Computed values

crystal  space group  case  expt.  method  remark  result
CsVS₂  C2/c, #15  -1% strain applied along the [010] axis  -  SevenNet-l3i5 (machine-learned potential)  without LO-TO splitting  top zone-centre optical mode 452 cm^-1
Sr2SiO4  I4/mmm  -  Sr2SiO4 (phase not stated): formation enthalpy = -2304.5 kJ/mol, or -3.4121 eV/atom (298 K)  r2SCAN  -  heat of formation -3.1 eV/atom